amorphous In-Ga-Zn oxide (In:Ga:Zn = 2:1:3), Zn atom (bonded to 4 O; 2.45 Å from the defect) at an O vacancy (charge 0; the missing O was bonded to 2 In and 2 Zn; nearest metals Zn at 1.6 Å, In at 1.7 Å, In at 2.4 Å, Zn at 2.4 Å and Zn at 3.7 Å) by HSE06 on r²SCAN geometries (remark: such values missed their lab check; a learned potential made the glass) => ⁶⁷Zn NQCC (C_Q) 25.1 MHz
amorphous InGaZnO4, Zn atom (bonded to 4 O; 2.52 Å from the defect) at an O vacancy (charge +2; the missing O was bonded to 2 In, 1 Ga and 1 Zn; nearest metals In at 2.3 Å, In at 2.3 Å, Zn at 2.5 Å, Ga at 2.9 Å and Ga at 3.2 Å) by r2SCAN (remark: such values missed their lab check; a learned potential made the glass) => ⁶⁷Zn NQCC (C_Q) -35.8 MHz, quadrupole asymmetry parameter η 0.68
amorphous multicomponent oxide with In, Ga and Zn cations in a mole ratio of 1:3:6, Zn atom (bonded to 5 O at 1.97 to 2.43 Å), non-defective cell, melt-quench realization 4 by r²SCAN with semicore states (remark: such values missed their lab check; a learned potential made the glass) => ⁶⁷Zn NQCC (C_Q) 19.9 MHz
amorphous multicomponent oxide with In, Ga and Zn cations in a mole ratio of 3:1:2, Zn atom (bonded to 4 O; 3.45 Å from the defect) at an O vacancy (charge +2; the missing O was bonded to 2 In and 2 Zn; nearest metals Zn at 2.1 Å, In at 2.4 Å, In at 2.5 Å, Zn at 2.5 Å and In at 3.2 Å) by r2SCAN (remark: such values missed their lab check; a learned potential made the glass) => ⁶⁷Zn NQCC (C_Q) 22.6 MHz, quadrupole asymmetry parameter η 0.63
amorphous multicomponent oxide with In, Ga and Zn cations in a mole ratio of 1:1:4, Zn atom (bonded to 4 O at 1.96 to 2.03 Å), non-defective cell, melt-quench realization 3 by HSE06 on r²SCAN geometries (remark: such values missed their lab check; a learned potential made the glass) => ⁶⁷Zn NQCC (C_Q) 17.9 MHz
amorphous Ga-Zn oxide (Ga:Zn = 5:1), Zn atom (bonded to 4 O at 1.90 to 2.10 Å), defect-free, quenched sample 1 by HSE06 on r²SCAN geometries (remark: such values missed their lab check; a learned potential made the glass) => ⁶⁷Zn NQCC (C_Q) 27.4 MHz
amorphous multicomponent oxide with In, Ga and Zn cations in a mole ratio of 1:1:2, Zn atom (neighbours O at 1.89, 1.92 and 1.94 Å; H at 1.75 Å; nearest metal Ga at 2.92 Å; 1.75 Å from the defect) at an O vacancy holding one H (charge +1; as H on metal; the missing O was bonded to 2 In and 2 Zn; nearest metals Zn at 1.9 Å, In at 2.1 Å, In at 2.5 Å, Zn at 3.0 Å and Ga at 3.4 Å) by HSE06 on r²SCAN geometries (remark: such values missed their lab check; a learned potential made the glass) => ⁶⁷Zn NQCC (C_Q) 19.7 MHz, quadrupole asymmetry parameter η 0.51
amorphous In-Zn-O with In:Zn = 1:3, Zn atom (bonded to 5 O at 2.01 to 2.20 Å), non-defective cell, melt-quench realization 3 by HSE06 on r²SCAN geometries (remark: such values missed their lab check; a learned potential made the glass) => ⁶⁷Zn NQCC (C_Q) 12.3 MHz
amorphous multicomponent oxide with In, Ga and Zn cations in a mole ratio of 1:2:1, Zn atom (bonded to 4 O; 2.35 Å from the defect) at interstitial H (charge +1; as a hydroxyl; nearest metals Zn at 2.4 Å, Ga at 2.4 Å, In at 2.4 Å, Ga at 2.8 Å and In at 2.8 Å) by LAK on r²SCAN geometries (remark: such values missed their lab check; a learned potential made the glass) => ⁶⁷Zn NQCC (C_Q) -24.7 MHz
amorphous In-Ga-Zn oxide (In:Ga:Zn = 5:1:6), Zn atom (bonded to 4 O at 1.93 to 2.10 Å), defect-free, quenched sample 4 by r2SCAN (remark: such values missed their lab check; a learned potential made the glass) => ⁶⁷Zn NQCC (C_Q) 18.9 MHz, quadrupole asymmetry parameter η 0.67
amorphous In-Ga-Zn oxide (In:Ga:Zn = 1:3:2), Zn atom (bonded to 4 O at 1.92 to 2.08 Å), defect-free, quenched sample 2 by HSE06 on r²SCAN geometries (remark: such values missed their lab check; a learned potential made the glass) => ⁶⁷Zn NQCC (C_Q) 23.5 MHz
amorphous In-Zn-O with In:Zn = 1:2, Zn atom (bonded to 4 O; 3.05 Å from the defect) at interstitial H (charge -1; as H on metal; nearest metals Zn at 1.5 Å, In at 2.2 Å, Zn at 2.5 Å, In at 2.6 Å and Zn at 2.8 Å) by r2SCAN (remark: such values missed their lab check; a learned potential made the glass; usually not the lowest form at this charge; includes a lasting rearrangement of the glass) => ⁶⁷Zn NQCC (C_Q) 11.2 MHz, quadrupole asymmetry parameter η 0.59